DFT results

Q: What does rev-vdW-DF2 give for the reaction cyclo[C(CH3)CH2CH2CHCH]* → MeCpH* + H* on Ru(0001) (MeCpH: 1-methylcyclopentadiene) (remark: not checked against measurements)?
A: The ΔE_rxn (species adsorbed separately) is -0.46 eV.

Task: estimate the optB88-vdW//r2SCAN+rVV10 result for the reaction Ru(dmbd)(CO)3 → C9H9O3Ru* + H* (by C-H scission, on the surface's metal atoms; Ru(dmbd)(CO)3 = tricarbonyl(2,3-dimethylbutadiene)ruthenium) on Mo(110) + (2×1)-O(3-fold hollow) at θ = 1/2 (surface cell area 1.12 nm²) (remark: not checked against measurements).
Answer: ΔEr for forming the adsorbed products from the non-interacting reactants -0.53 eV